Simulation summary

Compound & Space group & Case & Method & Remark & Result \\
\hline
gas-phase electron–TiF₂Cl₂ collision process yielding the TiFCl₂⁺ fragment ion, a neutral F atom and 2 free electrons & - & - & ωB97M-V//ωB97X-D3(BJ) & not checked against measurements & thermochemical threshold energy at 0 K 14.62 eV \\
low-density non-crystalline InGaZnO₄ (mass density 5.53 g/cm³) & - & O atom (bonded to 3 In and 1 Zn; to 3 In without the defect; 3.54 Å from the defect) at interstitial H (charge -1; as a hydroxyl; nearest metals Ga at 2.4 Å, In at 2.6 Å, In at 2.7 Å, Ga at 2.7 Å and Ga at 2.9 Å) & DFT (r2SCAN) & not checked against measurements; a learned potential made the glass; metals trap two of the electrons, and in HSE06 such forms are almost never as stable as charge +1; without the cell's charged background, about 0.2 eV higher per unit of positive charge; with the core hole its sign may differ & initial-state O 1s binding-energy shift (relative to its element's mean in the defect-free film) -0.20 eV; initial-state O 1s binding-energy shift (relative to the same atom without the defect) -0.12 eV \\
Si-I & - & Mn interstitial (Mnᵢ), charge +1, spin 2, about C3v symmetry, nucleus: Si with 4 Si at 2.35 to 2.43 Å and 1 Mn at 2.40 Å, 2.4 Å from the atom with the most spin & hybrid DFT (HSE06) & - & net spin on the atom (in its Voronoi cell) 0.037 electrons; net s spin on the atom (in its PAW sphere) -0.006 electrons; net p spin on the atom (in its PAW sphere) 0.014 electrons; net d spin on the atom (in its PAW sphere) -0.002 electrons \\
hydroxyl-terminated alpha-Al₂O₃(0001) with 5.1 terminal and 5.1 bridging OH groups per square nanometer & - & surface O atom (bonded to H and Al; level with the surface's top heavy atom; one of 7 alike) & r2SCAN on r2SCAN+rVV10 geometries & - & Bader charge of O (ground state) -1.44 e; Bader charge of O (with the core hole, counting its charge) -0.96 e \\
α-quartz SiO2 & P3221 & Sc on Si's site, charge +1, spin 1, about C1 symmetry, nucleus: O with 1 Si at 1.66 Å, with the most spin & r2SCAN on HSE06 geometries & a lower, rearranged state exists & quadrupole coupling eQVzz/h of ¹⁷O -14.6 MHz; net spin on the atom (in its Voronoi cell) 0.963 electrons \\
free-standing HfO₂ slab (parent phase: monoclinic P21/c, orientation: (111), cation layers: 8) & - & each surface carrying 4 added H₂O per 49 Å² & one-shot HSE06 on r2SCAN+rVV10 orbitals and geometries & the same calculation in r2SCAN+rVV10 missed its lab check & surface energy (mean of both faces, relative to the crystal and free H2O at 0 K) -0.1 J/m²; energy change from the bare film (per H2O taken up, negative if favorable) -1.074 eV \\
amorphous Si3N4 with 4.3 NH2 and 4.3 NH per nm² & - & tricarbonyl(trimethylenemethane)ruthenium adsorbed on a full inhibitor layer of butanal (bound by butanal → C4H8O*; 0.9 per nm²), 1.16 nm² cell & transition-state theory on optB88-vdW//r2SCAN+rVV10 & not checked against measurements; one patch of a glass that a learned potential made; the slab has a lower form; with estimated vibrations & Arrhenius activation energy of molecular desorption (250 °C) 0.80 eV; log10 of the rate constant of molecular desorption in s⁻¹ (150 °C) 8.1; log10 of the rate constant of molecular desorption in s⁻¹ (250 °C) 9.9; log10 of the rate constant of molecular desorption in s⁻¹ (350 °C) 11.1 \\
clean (0001) surface of ruthenium & - & reaction SiMe2(nBu)(NMe2) → SiMe2(nBu)* + NMe2* (SiMe2(nBu)(NMe2) = butyl(dimethylamino)dimethylsilane), 1.01 nm² surface unit cell & optB88-vdW//r2SCAN+rVV10 & r2SCAN+rVV10 missed its lab check on barriers; a lower path may exist; crowded by its periodic images & activation barrier (from the adsorbed state) 1.18 eV; transition-state energy (relative to the separated reactants) -0.34 eV \\
HNEtMe adsorbed on bare Mo(110) & - & adsorbed as the whole molecule, 0.89 per square nanometre & r2SCAN+rVV10 & - & deformation energy of the surface 0.10 eV; deformation energy of the adsorbate 0.10 eV; interaction energy of the deformed adsorbate and surface -1.66 eV; nonlocal dispersion term of the adsorption energy -0.43 eV \\
V_O + Cl near the interface of a-Al₂O₃ on a-InGaZnO₄ & - & at a depth of 5.1 Å in amorphous Al₂O₃ from interface 1 & DFT (r2SCAN) & one site in one model; a nearby site is lower; a lower state of another sort isn't counted; a lower structure may be missing; not checked against measurements & binding energy (positive if bound) relative to a free Cl atom (Fermi level at the VBM of amorphous InGaZnO4) 1.44 eV; binding energy (positive if bound) relative to a free Cl atom (Fermi level at mid-gap of amorphous InGaZnO4) 2.20 eV; binding energy (positive if bound) relative to a free Cl atom (Fermi level at the CBM of amorphous InGaZnO4) 2.95 eV \\
As dangling bond (backed by one As, one Ga and one In) with O in place of the As near the interface of Al2O3 on As-terminated In0.5Ga0.5As(001) & - & 0.9 Å deep in In₀.₅Ga₀.₅As, interface 1, top As-terminated In₀.₅Ga₀.₅As(001)/Al₂O₃ interface & hybrid DFT (HSE06) & one site in one model; a metastable level; this method missed its lab check & transition level above valence band of In0.5Ga0.5As (0/-1) 0.47 eV \\
interstitial O₂ in amorphous In-Ga-O (In:Ga = 1:1) & - & void-adjacent site where it sits as triplet O₂ in charge state 0, neither O bonded to a metal & DD-PBE0 & a learned potential made the glass; not checked against measurements, and a related check on crystals missed; one site in one model & transition level below conduction band (0/-2) 0.49 eV; transition level below conduction band (0/-1) 0.79 eV; transition level below conduction band (-1/-2) 0.18 eV \\
Si0.5Ge0.5(100)-(2×1), with one H on each dimer atom & - & etch step (*Ge)(*GeH)(*Si)SiH + HF(g) + HF(g) → (*Ge)(*GeH)(*Si)SiF + HF(g) + H2(g) (HF replacing H, with a second HF as the proton's relay), at a site where one Si atom starts bonded to H at 1.49, Si at 2.36, Ge at 2.40, Ge at 2.45 Å, 1.22 nm² cell & rev-vdW-DF2//r2SCAN+rVV10 & not checked against measurements; one random arrangement of the alloy & co-adsorption energy of both molecules before reaction (negative if bound) -0.48 eV; reaction energy (from the separated reactants to the separated products) -1.00 eV; reaction energy (from the separated reactants to the adsorbed products, before desorption) -1.38 eV; desorption energy of both gaseous products 0.38 eV \\
amorphous Ga-Zn mixed oxide with a molar Ga-to-Zn ratio of 1:1 & - & O atom (bonded to 3 Ga; 2.33 Å from the defect) at interstitial H (charge +1; as a hydroxyl; nearest metals Ga at 2.4 Å, Ga at 2.4 Å, Ga at 2.9 Å, Ga at 3.1 Å and Ga at 3.7 Å) & HSE06 on r2SCAN geometries & such values missed their lab check; a learned potential made the glass & quadrupole coupling C_Q of ¹⁷O 5.16 MHz \\
isolated system of one neutral argon atom and one neutral cobalt atom & - & lowest-energy electronic solution found, vs. two non-interacting atoms & scalar-relativistic r2SCAN & not checked against measurements & interaction energy (0.2 Å apart) 9216.0 eV; interaction energy (0.25 Å apart) 5755.8 eV; interaction energy (0.3 Å apart) 3740.4 eV; interaction energy (0.35 Å apart) 2504.7 eV; interaction energy (0.4 Å apart) 1740.2 eV; interaction energy (0.45 Å apart) 1255.2 eV \\